Computed values

germanium (Fd-3m, no. 227), ordered alloy with phosphorus at a site fraction x = 1/16 on the germanium sublattice, charge-neutral Ge15P cell with R3m symmetry, under [111] uniaxial tensile stress, remaining stresses zero by DFT-PBEsol -> σ_true (tension, ε = 15%) 11.5 GPa, σ_true (tension, ε = 17.5%) 11.9 GPa, σ_true (tension, ε = 20%) 11.7 GPa, σ_true (tension, ε = 22.5%) 10.6 GPa
hafnium nitride (Fm-3m, no. 225), hafnium-site niobium (NbHf) by DFT-r2SCAN (remark: not checked against measurements) -> defect formation energy of dissolved Nb, chemical potentials fixed by bulk Nb and bulk Hf 1.23 eV
HfO2 (Pca21), W on Hf's site, net spin 0 μB at charge -4 and 1 μB at charge -5 by DD-r2SCAN (remark: one charge is never the lowest (negative U); an unsure charge correction; such values missed their lab check) -> vertical photoionization energy for electron emission from charge state -5 1.70 eV, vertical emission energy for radiative capture of a hole by the defect in charge state -5 5.18 eV
Ru(0001)/a-SiO2/Ru(0001) MIM structure with 1.1 added oxygen atoms per nm², Ru atom (bonded to 11 Ru at 2.64 to 2.73 Å and 1 Al at 2.77 Å; bonded to the added Al; 2.0 Å into the electrode from the electrode's outer plane) at Al on Ru's site (in the electrode's outer plane) in a stack by r2SCAN ΔSCF (remark: atoms' shifts narrowly missed their lab check; one small model of the interface) -> Ru 3d binding-energy shift from gaseous RuO4 (Fermi-level reference for the solid, vacuum-level reference for the gas) -15.29 eV, Ru 3d core-level shift relative to the mean binding energy inside the defect-free electrode -0.16 eV
Si(100)-(2×1), with one H on each dimer atom, reaction Si-H* + Mn(EtCp)2 → Si-Mn(EtCp)* + EtCpH (ligand exchange on a hydrogen-ended surface), 1.18 nm² cell by r2SCAN+rVV10 (remark: not checked against measurements; a higher saddle may lie on the way; a spin crossing wasn't calculated; its electronic state is in doubt; the gas's spin state is unsure; the path was followed in a higher electronic state; the saddle covers only a later part of the step) -> transition state energy with respect to the isolated reactants 0.23 eV
β-Si3N4(0001) with 6.0 NH2 and 6.0 NH per nm², Hf atom (in a molecule with no bond to the surface; bonded to 2 Cl and 10 C) of intact adsorbed HfCp2Cl2, coverage 0.67 per nm² by r2SCAN+rVV10 -> length of the shortest hafnium–chlorine bond 2.39 Å, distance from Hf to its farthest bonded Cl neighbor 2.43 Å, length of the shortest hafnium–carbon bond 2.48 Å, distance from Hf to its farthest bonded C neighbor 2.52 Å, vertical offset Δz from the highest non-H atom of the pre-adsorption surface 3.9 Å
amorphous In-Zn mixed oxide with a molar In-to-Zn ratio of 1:1, O atom (neighbours Zn at 1.95 Å (which has 4 O), In at 2.07 Å (5 O), In at 2.13 Å (5 O); 3.56 Å from the defect) at an O vacancy (charge 0; the missing O was bonded to 1 In and 3 Zn; nearest metals In at 1.5 Å, Zn at 1.9 Å, Zn at 2.2 Å, Zn at 2.9 Å and Zn at 3.3 Å) by r2SCAN with half a core hole (remark: such values missed their lab check; a learned potential made the glass) -> shift in the O K-edge absorption threshold with respect to the same atom without the defect -0.50 eV, O K-edge absorption centroid shift relative to the same atom without the defect -0.15 eV
surface reaction CH4(a) → CH3(a) + H(a) on Ru(10-15) at a pre-existing CH3 coverage of 7.4 nm⁻², surface cell area 1.35 nm² by harmonic transition-state theory on r2SCAN+rVV10//rev-vdW-DF2 (remark: the same calculation in rev-vdW-DF2 missed its lab check on clean surfaces' barriers) -> decadic logarithm of the forward rate coefficient in s⁻¹ at 200 °C 1.4, decadic logarithm of the forward rate coefficient in s⁻¹ at 300 °C 3.0, decadic logarithm of the forward rate coefficient in s⁻¹ at 400 °C 4.1, 300 °C reverse rate constant per site at unit coverages, log10(k/s⁻¹) 8.8, decadic logarithm of the reactive sticking coefficient at 300 °C in the absence of blocking by the layer -8.3
reaction Ni(dmap)2* → Ni(CH3N(CH3)CH2C(CH3)O)(dmap)* + H* on Al-terminated NiAl(100), dmap: 1-dimethylamino-2-propoxide by optB88-vdW//rev-vdW-DF2 (remark: the same calculation in rev-vdW-DF2 missed its lab check; a bond is so stretched that an adsorbate may be little more than its pieces; the barrier may be too low, as DFT didn't follow the whole path) -> activation energy (Ea) relative to the adsorbed reactant state 1.17 eV
gas-phase CH3CH2I activation by IrH(PF3)3 through oxidative addition to yield IrH(C2H5)I(PF3)3 by r2SCAN-D4//ωB97X-D3(BJ) (remark: the same calculation in ωB97M-V missed its lab check on transition metals' reaction enthalpies) -> ΔrH(298 K) -137.3 kJ/mol
bare Cu(110), C atom (in C6H5CoO; bonded to O and Co, and to 2 Cu of the surface) of the adsorbed product of the step CoCp(CO)2 → Co(C5H5)(CO)* + CO*, coverage 0.93 per nm² by r2SCAN ΔSCF on r2SCAN+rVV10 geometries (remark: not checked against measurements; the product may have lower forms) -> C 1s binding energy plus the adsorbate-free surface's work function, minus the 1s binding energy of C bonded to O and Co in gas-phase CoCp(CO)2 -2.74 eV, initial-state part of the C 1s shift (relative to C bonded to O and Co in gaseous CoCp(CO)2, after adding the adsorbate-free surface's work function) 0.23 eV, final-state (screening) part of the C 1s shift (relative to C bonded to O and Co in gaseous CoCp(CO)2, after adding the adsorbate-free surface's work function) -2.97 eV
α-cristobalite SiO2(101) with 4.9 single silanols per nm², band of the antisymmetric Si-O stretch of O bonded to two Si (one mode per cell) at the reacting site before the step O-SiMe3* + AlCl3 → O-AlCl2* + SiMe3Cl (earlier: SiMe3(NMe2) binds at O-H and loses NMe2 as HNMe2), 1.6 nm² cell by rev-vdW-DF2 (remark: not checked against measurements) -> absolute IR intensity A per cell (E-field perpendicular to the surface) 400 km/mol
As-site-doped AlAs (F-43m) with 6.8×10²⁰ Si atoms per cm³ (3.12% of that sublattice), neutral dopants in a periodic supercell, undoped r2SCAN lattice parameters, without SOC by HSE06 on r2SCAN geometries (remark: not checked against measurements) -> Fermi energy below the valence band edge for jellium doping of the pure host to the same hole density 0.153 eV
bare α-Al2O3(0001), S atom (bonded to C, and to Al of the surface) of intact adsorbed COS, coverage 0.73 per nm² by PBEsol ΔSCF on r2SCAN+rVV10 geometries (remark: not checked against measurements) -> S 2p3/2 core-level shift (CLS) from the line of S bound to C in gas-phase COS -2.55 eV
substitutional Zn on an Hf site near the amorphous HfO2/amorphous InGa3Zn2O8 interface, 6-coordinated site (all O) in amorphous HfO2, 0.9 Å away from interface 2 by DFT-HSE06 (remark: one site in one model; a metastable level; involves a charge at which the stack's own anions bond to each other; this method missed its lab check) -> trap energy ET − EV for the 0/-1 transition, with respect to the a-InGa3Zn2O8 valence band 2.06 eV, (0/-1) charge transition level below the CBM of amorphous InGa3Zn2O8 0.81 eV, trap energy ET − EV for the 0/-1 transition, with respect to the a-HfO2 valence band 1.98 eV, (0/-1) charge transition level below the CBM of amorphous HfO2 3.57 eV
SiI2 adsorbed on Ru/Si-terminated CsCl-type RuSi(110) precovered with 14.4 F per nm², 0.97 nm² cell by rev-vdW-DF2 (remark: the surface itself rearranges; the layer rearranges into a lower form than its reference; an adsorbed state may be short-lived; the layer has a lower arrangement that the search missed; the search may have missed a lower arrangement of the layer; may include a further rebuilding of the surface; the layer is metastable) -> shortest interfacial I–Ru bond, adsorbate I to surface Ru 2.77 Å, shortest interfacial Si–Ru bond, adsorbate Si to surface Ru 2.38 Å, shortest Si-Si bond length at the adsorbate/surface interface 2.63 Å, longest I-Si bond length in the adsorbate 2.63 Å
reactant complex (RC) for the abstraction Sn(CH3)4(g) + O(g) → Sn(CH2)(CH3)3(g) + OH(g), spin triplet by r2SCAN-D4//ωB97X-D3(BJ) (remark: not checked against measurements) -> H − H(separated reactants) at 298 K -4.7 kJ/mol
V_In defect in the vicinity of the interface between Al2O3 and the As-terminated (001) surface of In0.5Ga0.5As, 8.4 Å deep in In0.5Ga0.5As at the lower interface 2, As-terminated In0.5Ga0.5As(001)/Al2O3, 4 As neighbours by HISS (remark: one site in one model; a broken-symmetry spin state; the same calculation in HSE06 missed its lab check) -> effective correlation energy U (negative for negative-U behavior), charge state -2 0.26 eV
amorphous Ga-Zn mixed oxide with a molar Ga-to-Zn ratio of 2:1, O atom (bonded to 2 Ga and 1 Zn at 1.85 to 1.90 Å) (the higher in coupling of 2 such), quenched, defect-free, sample ID 3 by HSE06 on r2SCAN geometries (remark: such values missed their lab check; a learned potential made the glass) -> ¹⁷O quadrupolar coupling constant C_Q 5.98 MHz
the reaction CH3C* → CH2C* + H* on Rh(100) by rev-vdW-DF2 (remark: this method missed its lab check) -> activation energy (Ea) relative to the adsorbed reactant state 0.69 eV
amorphous In-Ga oxide (In:Ga = 1:2), In atom (with a share of the trapped electrons; neighbours O at 2.19, 2.20 and 2.46 Å; nearest metal In at 3.01 Å; 2.85 Å from the defect) at interstitial H (charge -1; as a hydroxyl; nearest metals Ga at 2.5 Å, Ga at 2.6 Å, In at 2.9 Å, In at 3.1 Å and Ga at 3.3 Å) by HSE06 ΔSCF on r2SCAN geometries (remark: not checked against measurements; a learned potential made the glass; it may ionize in a larger cell; metals trap two of the electrons, and in HSE06 such forms are almost never as stable as charge +1; without the cell's charged background, about 0.2 eV higher per unit of positive charge) -> In 3d BE shift vs. mean In BE of the defect-free film -0.77 eV
N on O's site in a stack of monoclinic HfO2(010) between TiN(001) electrodes with 7.5 more O per nm², in m-HfO2, 4.5 Å from the outermost atomic plane of the electrode at interface 1, coordinated by 3 Hf, 9.4×10¹³ cm⁻² by LAK (remark: one site in one model) -> q at EF of the electrode -1 e, defect-induced gain in Bader electrons of the electrode -0.35, Bader charge on N -1.75 e
one additional B atom incorporated in an amorphous WN matrix, in one cell, at the most stable site, with nearby atoms N 1.45, N 1.47, N 1.48, W 2.50, W 2.69, W 2.82, W 2.92 Å away by DFT-r2SCAN (remark: a most stable site has a host atom moved to another place, and a lower one may have been missed; a learned potential made the glass) -> Bader atomic charge q(B) 2.20 e, approx. partial volume V_B 0.1 Å³, maximum host-atom displacement d_max (found for tungsten) 2.17 Å
wz-CdS (P6_3mc) with 2.78% Ga substitution on the Cd sublattice, 5.5×10²⁰ cm⁻³, ordered doping with neutral centers, lattice parameters constrained to undoped r2SCAN+rVV10 values, excluding spin-orbit coupling by LAK on r2SCAN geometries (remark: not checked against measurements) -> number of conduction-band electrons per donor 1
substitutional Al at a Si site of the coincidence interface joining Si-terminated NiSi2(111) to Ti-terminated TiN(111), solute in place of Si, 2.6 Å away from the interface plane, areal density one solute per 0.88 nm², 7:12 cell matching, rotation angle 10.9°, TiN in-plane strains of -2.8% and -2.8% by DFT-r2SCAN (remark: not checked against measurements; an idealized interface, with no sites tried inside the TiN) -> ΔE_seg from a substitutional site in bulk NiSi2 (negative = attractive) 0.24 eV
hexagonal La2O3 (P-3m1), Y on La's site next to a vacancy of O, charge +1, spin 1/2, on the O site with 6 La at a mean 2.73 Å, about Cs symmetry, nucleus: La with 6 O at 2.30 to 2.70 Å, 4.11 Å from the atom with the most spin by DFT-HSE06 -> local spin population from Voronoi analysis 0.117 electrons, s contribution to the site's PAW-sphere spin magnetisation 0.003 electrons, p-orbital spin population in the atom's PAW sphere 0.009 electrons, d-projected spin magnetization within the atom's PAW sphere 0.014 electrons, f-electron spin density integrated over the atomic PAW sphere 0.005 electrons
Fe_Zr point defect in suspended monolayer 1T-ZrS2 by r2SCAN+rVV10 (remark: such values missed their lab check) -> (-1/+1) defect level above the top of the valence band 0.36 eV, (-1/+1) defect level below the bottom of the conduction band 1.18 eV, (+1/-1) charge transition level relative to the vacuum level -6.44 eV
first saddle point along the Al–N bond-breaking path for Al(OH)2(H2O)-NHAl(OH)2(H2O) (AlN cluster model) + HF + H3O⁺ in water, 3 further explicit waters, etchant at 1 mol/L, its parts already together, a path on which the metal first binds the new group; at this point: Al-F forms by B3LYP-D4/C-PCM -> Al–N distance to the leaving group 1.915 Å, modulus of the imaginary frequency ωi 120 cm-1, forming Al–F bond distance 2.518 Å, angle of the bond being formed to the leaving-group bond 78 °
bare Au(111), reaction W(CO)6 → W(CO)5* + CO* (dissociative adsorption), 1.16 nm² cell by RPBE//r2SCAN+rVV10 (remark: not checked against measurements) -> adsorption energy before reaction (negative if bound) 0.39 eV, energy of reaction, from isolated reactants to product 1.63 eV, reaction energy relative to the separated reactants, product at the best site found 1.46 eV
gaseous Mo(OH)3, name: trihydroxomolybdenum by binary-encounter-Bethe (BEB) theory on G0W0 levels//ωB97X-D3(BJ) (remark: not checked against measurements) -> total EI cross section (10 eV) 0.288 Å², total EI cross section (12 eV) 0.745 Å², total EI cross section (15 eV) 2.13 Å², total EI cross section (20 eV) 4.57 Å², total EI cross section (30 eV) 7.91 Å², total EI cross section (50 eV) 10.9 Å²
gaseous SeH(NiPr2), name: (diisopropylamido)hydridoselenium by binary-encounter-Bethe (BEB) theory on G0W0 levels//ωB97X-D3(BJ) (remark: not checked against measurements) -> kiz (Maxwellian, Te = 2 eV) 8.4e-16 m³/s, kiz (Maxwellian, Te = 3 eV) 6e-15 m³/s, kiz (Maxwellian, Te = 5 eV) 3.6e-14 m³/s, kiz (Maxwellian, Te = 10 eV) 1.8e-13 m³/s
Pca2₁ HfO2 with La on 6.25% and Ta on 6.25% of the cation sites, ε = -2% (biaxial), (001) film, Hf28La2Ta2O64 SQS supercell, uniform P reversal, oxygen moving across the cation planes via a Pbcm structure by r2SCAN+rVV10 -> mean displacement of the anion sublattice relative to the cation sublattice 0.702 Å, effective anion charge averaged over the switching path -1.98 e